DFT results

| Formula | Space group | Method | Result |
|---|---|---|---|
| Sn<sub>2</sub>Hg<sub>2</sub>ZnSe<sub>5</sub> | I-4m2, #119 | HSE06 | calculated band gap E<sub>g</sub> 0.88 eV |
| Be<sub>2</sub>CuScTe<sub>4</sub> | Aem2, #39 | r2SCAN | cell volume per atom 26.5 Å^3/atom |